DFT-HSE06 predicts that Sc6Sn2C [P-3m1] has a density of states within about 0.2 eV of the Fermi level of 0.974 states/eV per atom.

DFT-PBEsol predicts that Au2PSe4 [I-42m] (on the lattice of Cu2PSe4) has a density of states within about 0.2 eV of the Fermi level of 0.566 states/eV per atom.

DFT-r2SCAN gives Rh5Pt [Cmmm] a density of states within about 0.2 eV of the Fermi level of 1.399 states/eV per atom.

DFT-PBEsol gives Sr2CaLaIr [P4/mmm] a density of states within about 0.2 eV of the Fermi level of 0.723 states/eV per atom, a shear modulus (Hill average) of 17.71 GPa, a Young's modulus (Hill average) of 45.23 GPa, an elastic constant C11 of 59.03 GPa, an elastic constant C12 of 10.06 GPa and an elastic constant C13 of 20.23 GPa.

DFT (LDA) predicts that TaPdSi [P-62m] has a density of states within about 0.2 eV of the Fermi level of 0.800 states/eV per atom.

optB88-vdW predicts that Mn3Rh [Pm-3m] (biaxially strained by +2.25% in the (001) plane) has a density of states within about 0.2 eV of the Fermi level of 1.533 states/eV per atom, a mean Fermi velocity of 3.258 10⁵ m/s, a spin polarisation near the Fermi level of 13.42 %, a largest spin moment on one atom of 0.529 μB, an energy relative to the unstrained cell of 10.42 meV/atom and a mean in-plane stress, positive in tension of 7.451 GPa. Measurements on unstrained Mn3Rh (cubic, Pm-3m) find an ordered moment of 3.5 μB (for Mn, 4.2 K).

DFT-r2SCAN predicts that CoPt3Al4 [R3] has a density of states within about 0.2 eV of the Fermi level of 0.584 states/eV per atom.

DFT (LDA) gives Na4PdPtH4 [Cmmm] a density of states within about 0.2 eV of the Fermi level of 0.072 states/eV per atom.

GAM gives V2Ta3 [R-3m] a density of states within about 0.2 eV of the Fermi level of 1.568 states/eV per atom.

DFT (LDA) predicts that CuSnBiTe [R3m] has a density of states within about 0.2 eV of the Fermi level of 0.139 states/eV per atom.

TM gives LaPd4Zn [Cmmm] a density of states within about 0.2 eV of the Fermi level of 0.390 states/eV per atom.

DFT-PBEsol predicts that Mg2Pd2Zn [Immm] has a density of states within about 0.2 eV of the Fermi level of 0.304 states/eV per atom, a shear modulus (Hill average) of 33.70 GPa, a Young's modulus (Hill average) of 90.21 GPa, a Poisson's ratio (Hill average) of 0.339, a longitudinal speed of sound in a polycrystal of 4.635 km/s and a transverse speed of sound in a polycrystal of 2.290 km/s.